Calculated properties

| Crystal | Symmetry | Case | Functional | Seebeck coefficient α (no doping, 600 K) [uV/K] |
|---|---|---|---|---|
| SrSn2As2 | R-3m | temperature: 600 | a constant relaxation time in r2SCAN with spin-orbit coupling | -83 |